Task: estimate the r2SCAN result for MgZnSi2O6 (space group C2/c) (absolute temperature 300 K).
Answer: lattice contribution to the thermal conductivity parallel to a 5.3 W/m·K, κL along b 5.5 W/m·K and lattice thermal conductivity κl in the c direction 9.4 W/m·K

Q: What does r2SCAN give for LaCuO3 (space group Ama2) (absolute temperature 600 K)?
A: The lattice thermal conductivity (kL) is 4.8 W/m·K, the lattice thermal conductivity without isotope scattering is 4.8 W/m·K, the lattice thermal conductivity at a grain size of 100 nm is 3.3 W/m·K, the thermal diffusivity α (lattice only) is 1.7 mm²/s, the ρc_v is 2.79 MJ/(m³ K) and the Cv-weighted anharmonic phonon linewidth as % of frequency is 3.5.

Task: estimate the r2SCAN result for Ti2Sn (space group P63/mmc) (absolute temperature 600 K) (remark: metallic, and in good metals electrons carry most of the heat; the lattice part leaves out scattering by electrons, so may be too high).
Answer: lattice thermal conductivity (kL) 6.1 W/m·K, lattice thermal conductivity without isotope scattering 6.3 W/m·K, lattice thermal conductivity at a grain size of 100 nm 4.8 W/m·K, thermal diffusivity α (lattice only) 2.7 mm²/s, ρc_v 2.23 MJ/(m³ K) and Cv-weighted anharmonic phonon linewidth as % of frequency 1.8

Task: estimate the r2SCAN result for fluorcaphite (SrCa4(PO4)3F) (absolute temperature 600 K).
Answer: lattice contribution to the thermal conductivity parallel to a 1.1 W/m·K, κL along b 1.1 W/m·K and lattice thermal conductivity κl in the c direction 1.1 W/m·K

Task: estimate the r2SCAN+rVV10 result for CrSbS4 (space group C2/m) (at 300 K).
Answer: lattice contribution to the thermal conductivity parallel to a 3.1 W/m·K, κL along b 30 W/m·K and lattice thermal conductivity κl in the c direction 24 W/m·K

Task: estimate the r2SCAN+rVV10 result for CdAlSbSe (space group R3m) (at 300 K).
Answer: lattice contribution to the thermal conductivity parallel to a 9.4 W/m·K, κL along b 9.4 W/m·K and lattice thermal conductivity κl in the c direction 7.7 W/m·K

Task: estimate the r2SCAN result for Na2ReO3 (space group P63/mcm) (absolute temperature 300 K).
Answer: lattice thermal conductivity (kL) 3.2 W/m·K, lattice thermal conductivity without isotope scattering 3.2 W/m·K, lattice thermal conductivity at a grain size of 100 nm 2.2 W/m·K, thermal diffusivity α (lattice only) 1.3 mm²/s, ρc_v 2.49 MJ/(m³ K) and Cv-weighted anharmonic phonon linewidth as % of frequency 3.2

Task: estimate the r2SCAN result for Sr3YIrO6 (space group R-3c) (absolute temperature 600 K).
Answer: lattice thermal conductivity (kL) 2.8 W/m·K, lattice thermal conductivity without isotope scattering 2.8 W/m·K, lattice thermal conductivity at a grain size of 100 nm 2.4 W/m·K, thermal diffusivity α (lattice only) 1.0 mm²/s, ρc_v 2.76 MJ/(m³ K) and Cv-weighted anharmonic phonon linewidth as % of frequency 4.1

Task: estimate the r2SCAN result for CuSc2B4O10 (space group P21/c) (at 600 K).
Answer: lattice contribution to the thermal conductivity parallel to a 4.0 W/m·K, κL along b 3.9 W/m·K and lattice thermal conductivity κl in the c direction 5.1 W/m·K

Q: What does r2SCAN+rVV10 give for BaAgScTe3 (space group P21/m) (absolute temperature 300 K)?
A: The lattice contribution to the thermal conductivity parallel to a is 1.0 W/m·K, the κL along b is 2.0 W/m·K and the lattice thermal conductivity κl in the c direction is 1.0 W/m·K.

Task: estimate the r2SCAN+rVV10 result for BaMgS2 (space group Pmmn) (absolute temperature 600 K).
Answer: lattice thermal conductivity (kL) 1.9 W/m·K, lattice thermal conductivity without isotope scattering 1.9 W/m·K, lattice thermal conductivity at a grain size of 100 nm 1.4 W/m·K, thermal diffusivity α (lattice only) 1.2 mm²/s, ρc_v 1.61 MJ/(m³ K) and Cv-weighted anharmonic phonon linewidth as % of frequency 5.5

Task: estimate the r2SCAN+U result for MgNi4O8 (space group R-3m) (at 300 K).
Answer: lattice contribution to the thermal conductivity parallel to a 39 W/m·K, κL along b 39 W/m·K and lattice thermal conductivity κl in the c direction 16 W/m·K